| Crystal | Symmetry | System | Functional | Remark | Enthalpy relative to the Fd-3m structure [meV/atom] |
|---|---|---|---|---|---|
| stishovite (SiO2) | P42/mnm | 1.5 GPa | LDA (VWN) | doubtful: it includes the strain energy of another functional's geometry | -103.7 |